| compound | system | method | remark | Ga 1s binding energy shift without final-state effects, relative to the Ga average in the defect-free film [eV] | initial-state Ga 1s core-level shift (CLS) from the same atom's binding energy in the pristine structure [eV] |
|---|---|---|---|---|---|
| amorphous InGaZnO4 of low density (5.24 g/cm³) | Ga atom (bonded to 4 O; 3.64 Å from the defect) at an O vacancy (charge +2; the missing O was bonded to 2 Ga and 1 Zn; nearest metals Zn at 1.7 Å, Ga at 2.6 Å, Ga at 2.8 Å, Ga at 3.6 Å and Ga at 3.7 Å) | DFT (r2SCAN) | not checked against measurements; a learned potential made the glass; includes a lasting rearrangement of the glass; without the cell's charged background, about 0.2 eV higher per unit of positive charge; with the core hole its sign may differ | -0.07 | 0.00 |